DFT results

At the DFT (r2SCAN) level, a vacant Si site near the SiO$_2$/Si(001) interface (structural model 3) (4.9 Å on the Si side of interface 1, site bonded to 4 Si atoms) (remark: one site in one model; a nearby site is lower; a lower state of another sort isn't counted; a broken-symmetry spin state; the same calculation in HSE06 missed its lab check) shows an effective correlation energy U (negative for negative-U behavior), charge state +1 of 0.28 eV, an effective correlation energy U (negative for negative-U behavior), charge state 0 of 0.69 eV and an effective correlation energy U (negative for negative-U behavior), charge state -1 of -0.33 eV.
At the hybrid DFT (HSE06) level, a-InGaZnO$_4$ (cooled at 3 K/ps) with interstitial O (at a site where it rests at charge 0 as a peroxide ion, with O bonded to In at 2.19 Å, In at 2.22 Å, Zn at 2.26 Å, and O bonded to Ga at 2.10 Å, Zn at 2.11 Å) (remark: a learned potential made the glass; not checked against measurements, and a related check on crystals missed; a single hole may be bound too weakly; one site in one model) shows a correlation energy U of -0.36 eV.
According to TASK, Fe on Si's site near the interface of pseudomorphic Si0.75Ge0.25 on Si(001) (depth 2.1 Å in Si$_{0.75}$Ge$_{0.25}$ from interface 1, 4 Si nearest neighbours) (remark: one site in one model) has an effective correlation energy U (negative for negative-U behavior), charge state -1 of 0.91 eV.
At the hybrid DFT (HSE06) level, In on Al's site near the interface of Al2O3 on As-terminated In0.5Ga0.5As(001) (5.1 Å into the amorphous Al2O3 from interface 1, the upper As-terminated (001) face of In0.5Ga0.5As against Al2O3, at a site bonded to 5 O) (remark: one site in one model; includes a wider rearrangement of the stack; not converged with the cell's size; this method missed its lab check) shows an effective correlation energy U (negative for negative-U behavior), charge state -1 of -0.86 eV.
At the HISS level, V_O near the interface of orthorhombic HfO$_2$ with its (100) face on amorphous SiO$_2$ (interface 2, 3.0 Å deep in orthorhombic HfO$_2$, Hf coordination 4) (remark: one site in one model; the same calculation in HSE06 missed its lab check) shows an effective correlation energy U (negative for negative-U behavior), charge state 0 of 1.41 eV and an effective correlation energy U (negative for negative-U behavior), charge state -1 of -0.26 eV.
According to DFT (r2SCAN), interstitial H near the interfaces of HfO$_2$ over SiO$_2$ on Si(110) (6.5 Å into the Si from interface 1, the upper (110) face of Si against SiO$_2$, bonded to 2 Si at charge +1, bonded to 1 Si at charge -1) (remark: one site in one model; the same calculation in HSE06 missed its lab check) has an effective correlation energy U (negative for negative-U behavior), charge state 0 of -0.25 eV.
According to DD-PBE0, interstitial O in amorphous In-Ga-Zn oxide (In:Ga:Zn = 2:1:1) (at a site where it rests at charge 0 as a peroxide ion, with O bonded to In at 2.25 Å, In at 2.27 Å, In at 2.28 Å, and O bonded to In at 2.15 Å, In at 2.59 Å) (remark: a learned potential made the glass; not checked against measurements, and a related check on crystals missed; a single hole may be bound too weakly; one site in one model; a lower form of another sort isn't counted) has a correlation energy U of -0.51 eV.
At the HISS level, interstitial hydrogen close to the interface between HfO$_2$ and GaN(0001) (Ga-face (0001) GaN/amorphous HfO$_2$ interface 1, 1.3 Å on the a-HfO$_2$ side, bonded to 1 O in charge state +1, to 2 Hf in charge state -1) (remark: one site in one model; includes a wider rearrangement of the stack; the H stays a proton, with its electrons on the stack's own atoms; not converged with the cell's size; the same calculation in HSE06 missed its lab check) shows an effective correlation energy U (negative for negative-U behavior), charge state 0 of -2.38 eV.